Calculated properties

Q: What does r²SCAN give for a Si dangling bond (backed by two C and one N) with P substituted for the Si, near the interface of nitrided SiO2 on 4H-SiC(11-20) (interface 2, 0.7 Å inside the 4H-SiC) (remark: one site in one model; not checked against measurements)?
A: The passivation reaction energy (negative if exothermic) exchanging atoms with black P and Si (Fermi level at mid-gap of 4H-SiC) is 0.16 eV.

Q: What does HISS give for a Si dangling bond (backed by one Ge, one O and one Si) with P in place of the Si near the interface of SiO2 on Si0.5Ge0.5(001) strained to Si (0.7 Å into the Si0.5Ge0.5 from interface 2) (remark: one site in one model; not checked against measurements)?
A: The passivation reaction energy (negative if exothermic) exchanging atoms with black P and Si (Fermi level at mid-gap of Si0.5Ge0.5) is -0.17 eV.